{"formula": "Li2In3Sn3", "sg": "R-3m", "xc": "r2SCAN, from the Fermi surface", "mean plasma frequency [eV]": 2.33}
{"formula": "perovskite FeTiO3", "xc": "r2SCAN+U", "highest magnetic moment on any atom [μ_B]": 3.42, "saturation magnetisation μ_0M_s [T]": 0.00, "E(lowest non-FM order) − E(FM) [meV per magnetic atom]": -18, "measured": "FeTiO3 (ilmenite, R-3): ordered moment 4 μB (for Fe)"}
{"formula": "CdSb2", "sg": "P41212", "xc": "HSE06", "calculated VBM–CBM gap [eV]": 1.20}
{"formula": "Fe2BeAs2", "sg": "P21/m", "xc": "r2SCAN", "magnetization M [μB/atom]": 0.00}
{"formula": "Cs2K4Pd3C6", "sg": "P31m", "xc": "r2SCAN", "a-axis lattice thermal conductivity at 300 K (r2SCAN, phonon BTE) [W m⁻¹ K⁻¹]": 0.70, "r2SCAN lattice thermal conductivity κL in the b direction at 300 K from the phonon Boltzmann equation [W m⁻¹ K⁻¹]": 0.70, "r2SCAN BTE lattice thermal conductivity along c at 300 K [W m⁻¹ K⁻¹]": 6.89, "Λ50 at 300 K (phonon BTE, r2SCAN) [nm]": 9.9, "Tr(κL)/3 of the isotopically pure material at 300 K (BTE, r2SCAN functional) [W m⁻¹ K⁻¹]": 2.81, "fractional four-phonon contribution to the inverse lifetime of heat-carrying phonons at 300 K from Boltzmann transport theory at the r2SCAN level [%]": 21.5}
{"formula": "Ba2AuP", "sg": "I41/amd", "case": "(100) facet", "xc": "r2SCAN+rVV10", "surface energy σ [J m⁻²]": 0.42}
{"formula": "NaMgBi", "sg": "Pbca", "xc": "r2SCAN", "density ρ [g/cm³]": 5.09, "energy above the convex hull of competing phases [meV/atom]": 59, "E_coh per atom [eV atom⁻¹]": 2.16}
{"formula": "CsAu2In3", "sg": "P-3m1", "xc": "r2SCAN", "magnetization M [μB/atom]": 0.00}
{"formula": "In5SnO8", "sg": "F-43m", "case": "(111) facet", "xc": "r2SCAN+rVV10", "surface energy σ [J m⁻²]": 0.51}
{"formula": "KBeP", "sg": "Pnma", "xc": "HSE06", "calculated VBM–CBM gap [eV]": 2.78}
{"formula": "ZnBe2Se3", "sg": "I-4m2", "xc": "r2SCAN+rVV10", "bulk modulus K [GPa]": 76}
{"formula": "YAl2(BO3)2(OH)3", "sg": "P3", "xc": "r2SCAN+rVV10", "density ρ [g/cm³]": 3.63, "energy above the convex hull of competing phases [meV/atom]": 83, "E_coh per atom [eV atom⁻¹]": 5.97}
{"formula": "Ga5Sb2", "sg": "R-3m", "xc": "rev-vdW-DF2", "magnetization M [μB/atom]": 0.00}
{"formula": "GaSiSe", "sg": "R-3m", "xc": "HSE06", "calculated smallest valence-to-conduction band separation at the same k-point [eV]": 1.56}
{"formula": "In4Sn3", "sg": "R-3m", "xc": "r2SCAN", "net transport spin polarization along the majority-spin direction [%]": 0.00, "smallest unscreened plasma frequency for any polarisation direction [eV]": 8.09, "largest principal plasma frequency [eV]": 8.87, "resistivity–mean free path product [10⁻¹⁶ Ω m²]": 9.0, "best-axis ρλ product [10⁻¹⁶ Ω m²]": 8.4, "worst-axis ρλ product [10⁻¹⁶ Ω m²]": 10.7}
{"formula": "BiSe", "sg": "R-3m", "xc": "HSE06+D3", "density ρ [g/cm³]": 9.15, "energy above the convex hull of competing phases [meV/atom]": 329, "measured": "BiSe (hexagonal, P-3m1): density 8.4 g/cm³"}